{"formula": "NH3 adsorbed on α-quartz SiO2(0001) with 9.7 geminal silanols per nm²", "case": "coverage 0.70 per nm², intact", "xc": "HSE06-D3//r²SCAN+rVV10", "remark": "the same calculation in r2SCAN+rVV10 missed its lab check", "adsorbate binding energy E_b (more negative = stronger binding) [eV]": -0.60}